Simulation summary

Within HSE06, corundum-type Mg4Ta2O9 (P-3c1) ((0001) plane strained biaxially by +1.5%) is found to have a theoretical E_g (direct) of 5.798 eV, a strain-induced change in total energy of 5.333 meV/atom and an avg. in-plane stress (+ = tension) of 5.352 GPa.
Within GW (G₀W₀@PBE), CaFe2O4-type monocalcium gallate is found to have a theoretical E_g (direct) of 5.103 eV.
Within LDA, 1T-platinum(IV) sulfide (P-3m1) ([11-20], [0001] shear strain component = +2.25%) is found to have a theoretical E_g (direct) of 0.734 eV.
CH2ClI (Pna21) was studied in LDA, where its theoretical E_g (direct) equals 3.316 eV.